Within DFT (PBEsol), randomly distributed substitutional F on Co sites in cobalt disilicide [Fm3̄m, no. 225] (2.9 defects per 100 lattice sites, i.e. 9% of the Co sublattice) (remark: many defects may have changed form on relaxing; not fully relaxed) is found to have a minimum interatomic distance r_min for F-F pairs of 4.66 Å, a d_min(F–Co) of 2.80 Å, a d_min(F–Si) of 1.76 Å, a minimum interatomic distance r_min for Co-Co pairs of 3.62 Å, a d_min(Co–Si) of 2.18 Å and a minimum interatomic distance r_min for Si-Si pairs of 2.43 Å.